With DFT-PBE, we obtain for a N_O center in In2CO (R3m) (1 in 7) a density of electronic states g(E) within roughly 0.4 eV on either side of the Fermi level of 0.179 states/eV per atom. With MACE-MPA-0 (machine-learned potential), we obtain for the (010) surface of YScN2 (C2/m) (6.6 Å film) a surface energy σ of 1.95 J m⁻². With r²SCAN+D4, we obtain for a sheet of BiSbTe3 (R3m) (1 layer) (remark: doubtful) an E_vac − E_VBM of 5.27 eV. With DFT (r2SCAN), we obtain for the (111) surface of γ′-Ni3Al (Pm-3m) (6.1 Å film) a net magnetic moment μ of 0.31 μB/atom. Calculations on SrAu5 (P6/mmm) with TPSS yield a density of electronic states g(E) within roughly 0.4 eV on either side of the Fermi level of 0.365 states/eV per atom. Calculations on the (11-20) surface of MgZnSSe (P3m1) (4.1 Å film) with DFT-PBE yield an E_vac − E_VBM of 6.32 eV. With DFT-PBEsol, we obtain for a thin film exposing the (10-10) face of Ag (about 10 Å thick) an a-axis length of 2.865 Å, a unit-cell parameter b of 4.695 Å, an average nearest-neighbour interatomic distance of 2.820 Å and a separation of the outermost nuclei along the surface normal of 8.078 Å. Calculations on a 2D form of CrSBr (Pmmn) (2 layers) with DFT (LDA) yield an E_vac − E_VBM of 5.72 eV. Calculations on In3GaSb2P2 (Amm2) with MACE-MPA-0 (machine-learned potential) yield a Voigt–Reuss–Hill shear modulus of 21.21 GPa, a VRH Young's modulus of 55.78 GPa, a highest Γ-point phonon frequency of the simulation cell of 292.4 cm⁻¹, an E_mix (ref. In3GaSb4 and In3GaP4, both Amm2) of 40.53 meV/atom, a Poisson's ratio νH in the Hill approximation of 0.315 and a theoretical Vickers hardness (Hv, empirical model) of 3.203 GPa. With Stillinger-Weber (force field), we obtain for HgZnS2 (R3m) a cell volume per atom of 22.3 A^3/atom. With HSE03, we obtain for the (11-20) surface of Al5PAs4 (R3m) (8.0 Å film) a computed Eg of 1.70 eV. Calculations on the (010) surface of MgCd2S3 (Imm2) (18.4 Å film) with HSE06@PBE yield an E_vac − E_VBM of 6.95 eV. With PET-OMat-S (machine-learned potential), we obtain for CsCl-type GdCd (Pm-3m) a cell volume per atom of 27.2 A^3/atom. Calculations on zinc-blende CdS (F-43m) with HSE06@PBE yield a computed minimum vertical band gap of 1.918 eV. When it is measured, the band gap is 2.5 eV (β, zincblende). Calculations on In2As3Sc3N8 (Pm) with SevenNet-l3i5 (machine-learned potential) yield a cell volume per atom of 15.4 A^3/atom. With DFT-PBE, we obtain for an Al_Mg center in MgSiO3 (C2/m) (1 in 6) a substitution energy of 2.53 eV.